Computed values

When ZrV2O6 (No. 60) is calculated with r2SCAN+U, the E_form is -2.91 eV/atom.
We ran r²SCAN on NiAu4S3 (No. 12) and found that its E_form is -0.14 eV/atom.
We ran r²SCAN on ordered Ba0.5Ca0.5Sn2 (No. 166) and found that its E_form is -0.60 eV/atom.
When ScRhCu2 (P2/m) is calculated with r²SCAN, the E_form is -0.49 eV/atom.
We ran r2SCAN+rVV10 on TiAuP (No. 11) (spin-restricted) and found that its E_form is -0.85 eV/atom.
We ran r2SCAN+rVV10 on NH4CrCl3 (Cc) and found that its E_form is -0.96 eV/atom.
We ran r²SCAN on Cu3InO6 (P2/m) and found that its E_form is -0.81 eV/atom.
We ran r2SCAN+rVV10 on TaFe2As3 (No. 38) and found that its E_form is -0.25 eV/atom.
When Ba2SbI (No. 166) is calculated with r²SCAN, the E_form is -1.68 eV/atom.
We ran r²SCAN on CoTi2WN5 (C2/m) and found that its E_form is -0.92 eV/atom.
When Th2HfZr3Se6S6 (No. 2) is calculated with r2SCAN+rVV10, the E_form is -1.76 eV/atom.
We ran r²SCAN on CoAs2 (No. 58) and found that its E_form is -0.26 eV/atom. Experiment gives it a formation enthalpy of -22 kcal/mol (marcasite, 298 K).
When HfWO5 (No. 2) is calculated with HSE06+D3, the E_form is -2.71 eV/atom.
When Cu5Si3 (No. 11) is calculated with r²SCAN, the E_form is -0.01 eV/atom.
When CuCd4O5 (No. 87) is calculated with r2SCAN+U, the E_form is -1.16 eV/atom.
We ran r²SCAN on BaCaZr2O6 (No. 44) and found that its E_form is -3.55 eV/atom.
We ran r2SCAN+D4 on tetradymite (Bi2Te2S) (R-3m) and found that its E_form is -0.34 eV/atom.
When Mn2Pd (No. 63) is calculated with r²SCAN, the E_form is -0.36 eV/atom.
We ran r²SCAN on YIn3O6 (P6/mmm) and found that its E_form is -2.16 eV/atom.
We ran r²SCAN on Ti4MnAl3 (No. 123) (spin-restricted) and found that its E_form is -0.30 eV/atom.
We ran r²SCAN on LuAl3O6 (No. 176) and found that its E_form is -3.35 eV/atom.
We ran r²SCAN on α-PbO2 and found that its E_form is -0.96 eV/atom. Experiment gives PbO2 (Pbcn) a formation enthalpy of -265.8 kJ/mol (α, 298 K).
We ran B3LYP on CsRb4GeO3(NH)(NH2) (P-1) and found that its E_form is -0.95 eV/atom.
When SrRu2SiBi2 (No. 11) is calculated with r²SCAN, the E_form is -0.49 eV/atom.
We ran r²SCAN on Ir2Si3 (No. 31) and found that its E_form is -0.57 eV/atom.
When Sc3N (No. 194) is calculated with r²SCAN, the E_form is -1.09 eV/atom.
When In2MoO3 (No. 143) is calculated with r²SCAN, the E_form is -1.53 eV/atom.
We ran r2SCAN+rVV10 on YBi2SbTe6 (No. 22) and found that its E_form is -0.55 eV/atom.
We ran r²SCAN on LiLuO2 (No. 166) and found that its E_form is -3.09 eV/atom.
When Ca3TiOS4 (No. 2) is calculated with r²SCAN, the E_form is -2.40 eV/atom.
We ran PBEsol on Fe5Be6Zn2 (No. 166) and found that its E_form is -0.10 eV/atom.
When Ga2S3 (C2221) is calculated with r2SCAN+rVV10, the E_form is -0.81 eV/atom. As measured, Ga2S3 (Cc) has a formation enthalpy of -122.8 kcal/mol (298 K).